First-principles data

Sc3GaO in Pmmm
functional: LDA (VWN)
average DOS within approximately ±0.4 eV of the Fermi level: 0.593 states/eV per atom

LaY3Hf4O14 in R-3m
functional: LAK
remark: doubtful: it includes the strain energy of another functional's geometry
formation energy: -3.97 eV/atom